Computed values

Crystal  Symmetry  System  Functional  Remark  Result
Mo1 P1  P-6m2  freestanding 0.65-nm-thick (11-20)-oriented thin film, 4 atomic layers, with 5.6 F atoms/nm² adsorbed in an ordered layer on the top face, 300 K, current along [0001]  PBEsol + non-self-consistent spin-orbit coupling on rescaled r2SCAN geometries  not checked against measurements  ballistic conductance per unit width G/W 6.10 G₀/nm; ballistic conductance per unit cross-sectional area 0.735 ×10¹⁵ S/m²; ballistic conductance per area normalized to the bulk value 0.970; (σ/τ)/(σ/τ)_bulk at equal constant τ 0.579; ballistic conductance relative to the clean film along the same crystal direction 1.11
Hf1 N1  Fm-3m  freestanding 0.64-nm-thick (110)-oriented thin film, 4 atomic layers, 300 K, current along [1-10]  r2SCAN  not checked against measurements; magnetic here, unlike the bulk, perhaps spuriously; functionals differ widely on its moments  ballistic conductance per unit width G/W 6.18 G₀/nm; ballistic conductance per unit cross-sectional area 0.752 ×10¹⁵ S/m²; ballistic conductance per area normalized to the bulk value 0.651; (σ/τ)/(σ/τ)_bulk at equal constant τ 0.372; majority-spin fraction of the ballistic conductance 61 %
TaSi2  P6222  free-standing 0.43 nm thick (10-11) film, 11 atomic layers, both faces Si-terminated and cut 0.67 Å above the next Si layer, 300 K, current along [1-210]  PBEsol on rescaled r2SCAN geometries  not checked against measurements; functionals differ widely on its moments  ballistic conductance per unit width G/W 2.52 G₀/nm; ballistic conductance per unit cross-sectional area 0.457 ×10¹⁵ S/m²; ballistic conductance per area normalized to the bulk value 1.22; (σ/τ)/(σ/τ)_bulk at equal constant τ 0.654; majority-spin fraction of the ballistic conductance 48 %
As1 Nb1  I4_1md  freestanding 2.95-nm-thick (001)-oriented thin film, 20 atomic layers, unlike faces with the top one Nb-terminated, with 8.3 H atoms/nm² adsorbed in an ordered layer on the top face, 300 K, current along the less conductive in-plane <100> axis  PBEsol on rescaled r2SCAN geometries  not checked against measurements; functionals differ widely on its moments  ballistic conductance per unit width G/W 7.97 G₀/nm; ballistic conductance per unit cross-sectional area 0.211 ×10¹⁵ S/m²; ballistic conductance per area normalized to the bulk value 3.89; (σ/τ)/(σ/τ)_bulk at equal constant τ 2.76; ballistic conductance relative to the clean film along the same crystal direction 0.897
Re  P6_3/mmc  freestanding 2.23-nm-thick (0001)-oriented thin film, 10 atomic layers, 300 K, current along [1-100]  r2SCAN  not checked against measurements  ballistic conductance per unit width G/W 29.9 G₀/nm; ballistic conductance per unit cross-sectional area 1.04 ×10¹⁵ S/m²; ballistic conductance per area normalized to the bulk value 0.934; (σ/τ)/(σ/τ)_bulk at equal constant τ 0.923
Mo  Im-3m  free-standing 1.18 nm thick (111) film, 13 atomic layers, with 5.8 F atoms/nm² adsorbed in an ordered layer on the top face, 300 K, current along [10-1]  RPBE on rescaled r2SCAN geometries  not checked against measurements  Sharvin conductance per width GSh/W at a Fermi-level offset of -0.2 eV 6.63 G₀/nm; Sharvin conductance per width GSh/W at a Fermi-level offset of -0.1 eV 6.86 G₀/nm; Sharvin conductance per width GSh/W at a Fermi-level offset of +0.1 eV 6.21 G₀/nm; Sharvin conductance per width GSh/W at a Fermi-level offset of +0.2 eV 4.84 G₀/nm
Nb1 P1  I4_1md  freestanding 1.84-nm-thick (100)-oriented thin film, 11 atomic layers, 300 K, current along [010]  RPBE on rescaled r2SCAN geometries  not checked against measurements; functionals differ widely on its moments; very sensitive to the Fermi level; another spin state competes  Sharvin conductance per width GSh/W at a Fermi-level offset of -0.2 eV 7.58 G₀/nm; Sharvin conductance per width GSh/W at a Fermi-level offset of -0.1 eV 6.25 G₀/nm; Sharvin conductance per width GSh/W at a Fermi-level offset of +0.1 eV 4.76 G₀/nm; Sharvin conductance per width GSh/W at a Fermi-level offset of +0.2 eV 4.81 G₀/nm
C1 Ta1  Fm-3m  freestanding 1.11-nm-thick (110)-oriented thin film, 7 atomic layers, 300 K, current along [001]  RPBE on rescaled r2SCAN geometries  not checked against measurements  Sharvin conductance per width GSh/W at a Fermi-level offset of -0.2 eV 10.2 G₀/nm; Sharvin conductance per width GSh/W at a Fermi-level offset of -0.1 eV 9.86 G₀/nm; Sharvin conductance per width GSh/W at a Fermi-level offset of +0.1 eV 10.6 G₀/nm; Sharvin conductance per width GSh/W at a Fermi-level offset of +0.2 eV 10.7 G₀/nm